Calculations on Zr4C3P (P6_3/mmc) with DFT (r2SCAN) yield a DOS(E_F) of 0.18 per eV per atom.
With r²SCAN+U+rVV10, we obtain for MnCuK2Br6 (I4/m) a net spin moment of 0.40 Bohr magnetons per atom.
With r²SCAN+rVV10, we obtain for TiTeSe4 (C2/m) an electron effective mass along b of 0.27 m₀, an electron effective mass at 8° from the c axis of 1.7 m₀ and a m_e* at 8° from the (100) plane normal of 4.6 m₀.
With r²SCAN+U, we obtain for Mn4P3O12 (P-1) a minimum P–O interatomic distance of 1.49 Å and a minimum Mn–O interatomic distance of 1.85 Å.
With DFT (r2SCAN), we obtain for Ba2Cu6P3 (P-62m) a rigidity modulus of 23.8 GPa, a Young's modulus of 61.5 GPa, a Poisson's coefficient ν of 0.29, a mass per unit volume of 5.65 g/cm³, an inverse volume compressibility of 47.8 GPa and a universal anisotropic index of 2.0.
With DFT (r2SCAN), we obtain for ZnRh2B (Cmcm) an elastic constant C11 of 328 GPa, an elastic constant C12 of 185 GPa, an elastic constant C13 of 145 GPa, an elastic constant C22 of 287 GPa, an elastic constant C23 of 161 GPa and an elastic constant C33 of 441 GPa.
With r²SCAN+rVV10, we obtain for La6GeSb2Te3 (C2/m) a DOS(E_F) of 0.38 per eV per atom.
With hybrid DFT (HSE06), we obtain for AuCuK4Sb2 (C2/m) a computed energy band gap of 1.62 eV.
Calculations on C20H14F2N2 (P2_1/c) with r²SCAN+rVV10 shifted to the HSE06 gap yield a refractive index n (λ → ∞) of 2.02, an optical permittivity ε_opt of 4.08, a n at 589 nm of 2.37, an optical anisotropy Δn in the long-wavelength limit of 0.957, a birefringence at 589 nm of 1.649 and a direct-transition absorption onset at α = 1 × 10⁴ cm⁻¹ of 2.50 eV.
With DFT (r2SCAN), we obtain for TiHf3C2As2 (P3m1) a formation energy from the elements of -1.06 eV/atom.
Calculations on In3PdCa2 (P6_3/mmc) with DFT (r2SCAN) yield a L* (CIELAB colour) of 80, a CIELAB a* of -2, a CIE b* of 3 and a CIELAB chroma of 3.
With r²SCAN+rVV10, we obtain for C20H17ClN2O4 (P1) a mean atoms-in-molecules (AIM) charge on C of 0.09 e, a mean atoms-in-molecules (AIM) charge on H of 0.11 e, a mean atoms-in-molecules (AIM) charge on O of -1.05 e, a mean atoms-in-molecules (AIM) charge on N of -1.34 e and a mean atoms-in-molecules (AIM) charge on Cl of 3.27 e.
With r²SCAN+rVV10, we obtain for NaBaSbS3 (P21/c) an energy separation ΔE to the next valence band of 0.04 eV.
Calculations on UPtNi2O8 (Cmmm) with r²SCAN+U yield a μ_Ni of 1.58 μ_B, a μ_Pt of 0.11 μ_B and a μ_U of 0.07 μ_B.
With DFT (r2SCAN), we obtain for chalcopyrite AlAgS2 a number of electrons in occupied 4d states per Ag atom of 9.9, an Ag 4d-band center vs. VBM (occupied states) of -2.62 eV, a number of electrons in occupied 3p states per Al atom of 1.6, a number of electrons in occupied 3p states per S atom of 4.9 and a S 3p-band center vs. VBM (occupied states) of -2.93 eV.
Calculations on Na2K3I3Br2 (I4/mmm) with r²SCAN+rVV10 shifted to the HSE06 gap yield a direct-transition absorption onset at α = 1 × 10⁴ cm⁻¹ of 4.52 eV, a computed absorption onset energy minus bandgap of 0.05 eV, a direct-transition absorption onset at α = 10 × 10⁴ cm⁻¹ of 5.81 eV, a direct absorption coefficient at 589 nm of 0.00 per μm and an ideal solar cell efficiency for a 0.5 μm thick absorber with direct absorption only of 0.0 %.
With r²SCAN+rVV10, we obtain for Ir3La8Te4Se (R-3m) a computed SOC-corrected band gap of 0.00 eV.
With DFT (r2SCAN), we obtain for Sc2NiPt3Si4 (P-4m2) a net spin moment of 0.00 Bohr magnetons per atom.
Calculations on Cs2Cu2Sb2Se5 (P-1) with r²SCAN+rVV10 yield a computed energy band gap of 0.95 eV.
Calculations on RuCoBaP2 (I-4m2) with DFT (r2SCAN) yield a number of electrons in occupied 3p states per P atom of 3.9 and a band center ε_3p − E_F of occupied P states of -4.47 eV.
Calculations on C12H8Br2N2O2Os (Pc) with r²SCAN with spin–orbit coupling yield a spin-orbit-induced spin splitting in the valence band of 16 meV, a valence-band spin-splitting coefficient α of 0.10 eV Å and a spin-splitting energy ΔE (CB) of 0.00 meV.
With DFT (r2SCAN), we obtain for Zn2Ag3Y (P6_3/mmc) a L* (CIELAB colour) of 87, a CIELAB a* of 1, a CIE b* of 12 and a CIELAB chroma of 12.
With r²SCAN+rVV10, we obtain for TiInBa2S5 (Cmc2_1) an average electron effective mass of 27.00 m₀.
With r²SCAN+U, we obtain for Ni3AgO2F6 (P-3m1) an Ag-site V_zz of -2.84 ×10²¹ V/m², a (V_xx − V_yy)/V_zz at the Ag site of 0.00, a Ni-site V_zz of -0.34 ×10²¹ V/m², a (V_xx − V_yy)/V_zz at the Ni site of 0.49, a size of the Ni NMR quadrupolar coupling C_Q of 1.34 MHz and a position of the highest-frequency peak in the nickel NQR spectrum of 0.697 MHz.